Q: What does r2SCAN give for MgNb3Mn3Be5 (No. 156)?
A: The heat of formation is -0.02 eV per atom.